First-principles data

r2SCAN shifted to the HSE06 gap gives K₃HgF₇ (Cm, monoclinic) a principal refractive index at 589 nm (axis inclined 31° to c) of 0.00, an index of refraction at 50° to the a-axis for a wavelength of 589 nm of 1.85 and a nb(589 nm) of 1.90.

r2SCAN shifted to the HSE06 gap predicts that Tl₂SnF₆ (P-3m1, trigonal) has a n(E ⊥ c) at 589 nm of 1.76 and a nc(589 nm) of 1.74.

r2SCAN shifted to the HSE06 gap gives PbBeF₄ (I4₁/amd, tetragonal) a n(E ⊥ c) at 589 nm of 1.60 and a nc(589 nm) of 1.63. In the lab, PbBeF4 (phase not stated) shows a refractive index of 1.62 (at 589 nm, greatest principal value).

r2SCAN+rVV10 shifted to the HSE06 gap gives ordered Mg₀.₂₅Cd₀.₇₅Cl₂ (R-3m, rhombohedral) a n(E ⊥ c) at 589 nm of 1.85 and a nc(589 nm) of 1.81.

r2SCAN+U shifted to the HSE06 gap gives Na2FeF6 (I4/mmm) a n(E ⊥ c) at 589 nm of 1.68 and a nc(589 nm) of 1.88.

r2SCAN shifted to the HSE06 gap gives Pd₂PuO₆ (P-31m, trigonal) a n(E ⊥ c) at 589 nm of 3.06 and a nc(589 nm) of 3.09.

r2SCAN+rVV10 shifted to the HSE06 gap gives Cs₃Sc₂NpS₆ (C2/m, monoclinic) a RI (λ = 589 nm, ⊥ ab plane) of 2.32, a principal refractive index at 589 nm (11° from b) of 2.73 and an index of refraction at 11° to the a-axis for a wavelength of 589 nm of 2.77.

r2SCAN+rVV10 shifted to the HSE06 gap gives Y₂OCl₃ (C2/m, monoclinic) an index of refraction at 3° to the a-axis for a wavelength of 589 nm of 1.52, a nb(589 nm) of 2.52 and a refractive index n for 589 nm light polarised almost normal to the a–b plane of 2.56.

r2SCAN+U shifted to the HSE06 gap predicts that Na4NiRhO6 (C2) has an index of refraction at 25° to the a-axis for a wavelength of 589 nm of 2.27, a principal refractive index at 589 nm (35° from b) of 1.87 and a principal refractive index at 589 nm (axis inclined 37° to c) of 2.31.

r2SCAN+rVV10 shifted to the HSE06 gap predicts that Tl₂BaTe₂ (R-3m, rhombohedral) has a n(E ⊥ c) at 589 nm of 3.64 and a nc(589 nm) of 3.32.

r2SCAN shifted to the HSE06 gap + SOC gives C₈H₂₀BiCuI₅N (P-1, triclinic) a refractive index at 589 nm nearly normal to the ac plane of 2.16, a principal refractive index at 589 nm (axis inclined 21° to c) of 2.27 and an index of refraction at 11° to the a-axis for a wavelength of 589 nm of 2.43.

r2SCAN shifted to the HSE06 gap predicts that RbLaF4 (P4/mmm) has a n(E ⊥ c) at 589 nm of 1.49 and a nc(589 nm) of 1.48.

r2SCAN+rVV10 shifted to the HSE06 gap predicts that Rb2Cd2PdBr8 (C2/m) has a principal refractive index at 589 nm (axis inclined 33° to c) of 1.94, a nb(589 nm) of 2.04 and an index of refraction at 50° to the a-axis for a wavelength of 589 nm of 2.17.

r2SCAN shifted to the HSE06 gap predicts that Pb₂TeO₆ (P-31c, trigonal) has a n(E ⊥ c) at 589 nm of 2.25 and a nc(589 nm) of 2.24.

r2SCAN+U+rVV10 shifted to the HSE06 gap gives Rb2CaMnBr6 (R-3) a n(E ⊥ c) at 589 nm of 1.81 and a nc(589 nm) of 1.80.

r2SCAN shifted to the HSE06 gap gives Rb₂LiFeH₆ (P-3m1, trigonal) a n(E ⊥ c) at 589 nm of 1.68 and a nc(589 nm) of 1.72.

r2SCAN+rVV10 shifted to the HSE06 gap predicts that RbTlMoS₄ (Cmcm, orthorhombic) has a refractive index n along [100] at λ = 589 nm of 2.95, a nb(589 nm) of 2.87 and a nc(589 nm) of 3.19.

r2SCAN+rVV10 shifted to the HSE06 gap gives Cs₂SrBr₃Cl (Immm, orthorhombic) a refractive index n along [100] at λ = 589 nm of 1.65, a nb(589 nm) of 1.66 and a nc(589 nm) of 1.67.

r2SCAN+rVV10 shifted to the HSE06 gap predicts that Cs2ScBr5 (I4mm) has a n(E ⊥ c) at 589 nm of 1.77 and a nc(589 nm) of 1.76.

r2SCAN+U shifted to the HSE06 gap predicts that CaZnMn₃Si₅O₁₅ (P-1, triclinic) has an index of refraction at 37° to the a-axis for a wavelength of 589 nm of 1.71, a principal refractive index at 589 nm (axis inclined 20° to c) of 1.71 and a principal refractive index at 589 nm (54° from b) of 1.72.

r2SCAN+rVV10 shifted to the HSE06 gap predicts that La₃BiO₄Br₄ (Pmm2, orthorhombic) has a refractive index n along [100] at λ = 589 nm of 2.23, a nb(589 nm) of 2.23 and a nc(589 nm) of 2.16.

r2SCAN+rVV10 shifted to the HSE06 gap gives Tl₂TiI₂Br₄ (I4/mmm, tetragonal) a n(E ⊥ c) at 589 nm of 2.91 and a nc(589 nm) of 2.77.

r2SCAN+U shifted to the HSE06 gap predicts that Ni₅Sb(PO₄)₆ (R3, rhombohedral) has a n(E ⊥ c) at 589 nm of 1.34 and a nc(589 nm) of 1.93.

r2SCAN shifted to the HSE06 gap predicts that LiCa₂ScSe₄ (P2/m, monoclinic) has a principal refractive index at 589 nm (axis inclined 46° to c) of 2.58, a nb(589 nm) of 2.66 and an index of refraction at 28° to the a-axis for a wavelength of 589 nm of 2.76.